PBEsol on r²SCAN+rVV10 geometries gives a free-standing (100) slab of antipolar orthorhombic (Pbca) Hf$_{0.5}$Zr$_{0.5}$O$_2$ with 6 cation layers (indexing cell: 10.0 × 5.2 × 5.1 Å, cation order: alternating Hf/Zr planes, NH$_3$ coverage: 2 per 27 Å² cell on each face) (remark: not checked against measurements; sensitive to the arrangement of H) an abs. face-to-face vacuum-level offset of 0.00 eV.

LDA on r²SCAN+rVV10 geometries predicts that an unsupported ($\bar{1}$01) nanosheet comprising 8 cationic layers of m-ZrO$_2$ (P21/c) (adsorbate density 3 NH$_3$/35 Å² on each face) (remark: not checked against measurements; sensitive to the arrangement of H) has an abs. face-to-face vacuum-level offset of 0.01 eV.